DFT results

According to RPBE//r2SCAN+rVV10, the reaction Hf(acac)* + 3 Cl* → Hf vacancy + HfCl3(acac)(g) at a top Hf atom (originally bonded to 4 O and 3 Cl) on surface-chlorinated monoclinic HfO$_2$($\bar{1}$11) (Cl coverage: 9.2 atoms/nm²) (lateral cell area of 1.31 nm²) (remark: not checked against measurements; includes the strain of a crowded layer; may include a rearrangement of the surface) has an energy to desorb the etch product of 0.07 eV.
According to r2SCAN+rVV10, the reaction AlCl3(PMe3)2* + 3 H* (on O) → Al vacancy holding 3 H + AlCl3(PMe3)2(g) at a top Al atom (originally bonded to 3 O) on adsorbate-free amorphous Al$_2$O$_3$ (lateral cell area of 1.11 nm²) (remark: not checked against measurements; a state may be metastable; one patch of a glass that a learned potential made) has an energy to desorb the etch product of 1.63 eV.